DFT results

FrAgGeO$_3$ in C2/m, monoclinic
functional: DFT-r2SCAN
electron density-of-states effective mass: 0.55 m_e
conduction band effective density of states N$_c$ at 300 K: 1e+19 cm⁻³
energy difference between the first and second conduction bands: 1.89 eV
effective mass of holes: 1.2 m_e
m$_h$* (DOS): 2.6 m_e
effective density of states at the valence band edge at 300 K: 1.1e+20 cm⁻³

CaIn2I2Br2 in C2/m
functional: r2SCAN+rVV10
electron density-of-states effective mass: 0.75 m_e
conduction band effective density of states N$_c$ at 300 K: 1.6e+19 cm⁻³
energy difference between the first and second conduction bands: 0.11 eV
effective mass of holes: 1.2 m_e
m$_h$* (DOS): 2.1 m_e
effective density of states at the valence band edge at 300 K: 7.9e+19 cm⁻³

CaGdAl$_3$O$_7$ in P2$_1$, monoclinic
functional: DFT-r2SCAN
electron density-of-states effective mass: 8.6 m_e
conduction band effective density of states N$_c$ at 300 K: 6.3e+20 cm⁻³
gap to the next-higher conduction band in the same spin channel: 0.00 eV
energy separation to the opposite-spin conduction band minimum: 0.02 eV
effective mass of holes: 8.6 m_e
m$_h$* (DOS): 7.7 m_e

FrMnAtO6 in P312
functional: r2SCAN+U
electron density-of-states effective mass: 1.1 m_e
conduction band effective density of states N$_c$ at 300 K: 2.9e+19 cm⁻³
gap to the next-higher conduction band in the same spin channel: 0.53 eV
effective mass of holes: 27 m_e
m$_h$* (DOS): 17 m_e
effective density of states at the valence band edge at 300 K: 1.7e+21 cm⁻³

half-Heusler NbIrGe
functional: DFT-r2SCAN
electron density-of-states effective mass: 0.60 m_e
conduction band effective density of states N$_c$ at 300 K: 1.2e+19 cm⁻³
energy difference between the first and second conduction bands: 1.18 eV
effective mass of holes: 0.71 m_e
m$_h$* (DOS): 3.0 m_e
effective density of states at the valence band edge at 300 K: 1.3e+20 cm⁻³

Mn5(HAsO4)2(AsO4)2·10H2O in P-1
functional: r2SCAN+U
electron density-of-states effective mass: 0.41 m_e
conduction band effective density of states N$_c$ at 300 K: 6.6e+18 cm⁻³
gap to the next-higher conduction band in the same spin channel: 1.41 eV
energy separation to the opposite-spin conduction band minimum: 0.02 eV
effective mass of holes: 3.1 m_e
m$_h$* (DOS): 3.6 m_e

Fr$_2$NaCrCl$_6$ in Fm-3m, cubic
functional: r2SCAN+U+rVV10
electron density-of-states effective mass: 2.1 m_e
conduction band effective density of states N$_c$ at 300 K: 7.5e+19 cm⁻³
gap to the next-higher conduction band in the same spin channel: 0.16 eV
effective mass of holes: 5.5 m_e
m$_h$* (DOS): 12 m_e
effective density of states at the valence band edge at 300 K: 1.1e+21 cm⁻³

ClF in P2$_1$/c, monoclinic
functional: r2SCAN+rVV10
electron density-of-states effective mass: 0.97 m_e
conduction band effective density of states N$_c$ at 300 K: 2.4e+19 cm⁻³
energy difference between the first and second conduction bands: 0.60 eV
effective mass of holes: 4.3 m_e
m$_h$* (DOS): 7.2 m_e
effective density of states at the valence band edge at 300 K: 4.9e+20 cm⁻³

cubic RuO$_4$
functional: r2SCAN+rVV10
electron density-of-states effective mass: 4.0 m_e
conduction band effective density of states N$_c$ at 300 K: 2e+20 cm⁻³
energy difference between the first and second conduction bands: 0.00 eV
effective mass of holes: 5.7 m_e
m$_h$* (DOS): 9.4 m_e
effective density of states at the valence band edge at 300 K: 7.2e+20 cm⁻³

C$_{22}$H$_{38}$F$_6$MnN$_8$O$_4$P in P-1, triclinic
functional: r2SCAN+rVV10
electron density-of-states effective mass: 7.0 m_e
conduction band effective density of states N$_c$ at 300 K: 4.6e+20 cm⁻³
gap to the next-higher conduction band in the same spin channel: 0.83 eV
energy separation to the opposite-spin conduction band minimum: 0.31 eV
effective mass of holes: 46 m_e
m$_h$* (DOS): 9.1 m_e

Na$_3$Sr$_2$F$_7$ in I4/mmm, tetragonal
functional: DFT-r2SCAN
electron density-of-states effective mass: 0.75 m_e
conduction band effective density of states N$_c$ at 300 K: 1.6e+19 cm⁻³
energy difference between the first and second conduction bands: 1.16 eV
effective mass of holes: 13 m_e
m$_h$* (DOS): 21 m_e
effective density of states at the valence band edge at 300 K: 2.5e+21 cm⁻³

BaAg$_2$PuCl$_8$ in P-1, triclinic
functional: r2SCAN+rVV10
electron density-of-states effective mass: 16 m_e
conduction band effective density of states N$_c$ at 300 K: 1.5e+21 cm⁻³
gap to the next-higher conduction band in the same spin channel: 0.32 eV
energy separation to the opposite-spin conduction band minimum: 1.19 eV
effective mass of holes: 3.8 m_e
m$_h$* (DOS): 4.4 m_e